- underdense amorphous InGaZnO4 of density 4.75 g/cm³, Ga atom (bonded to 4 O; 3.32 Å from the defect) at interstitial H (charge -1; as H on metal; nearest metals Ga at 1.6 Å, Ga at 3.3 Å, Zn at 3.5 Å, Zn at 3.5 Å and Ga at 3.6 Å): HSE06 on r²SCAN geometries (remark: such values missed their lab check; a learned potential made the glass; usually not the lowest form at this charge; includes a lasting rearrangement of the glass) ⁷¹Ga C_Q 15.7 MHz